DFT results

compound & space group & system & method & calculated VBM–CBM gap [eV] \\
\hline
Sc$_{2}$AlN$_{3}$ & I4/mmm & +1% uniaxial strain along [110] & r2SCAN0 & 2.4 \\